tetragonal Ni4Cd2Ga3 (I4/mmm, No. 139); DFT-r2SCAN; V/N: 13.6 Å³ per atom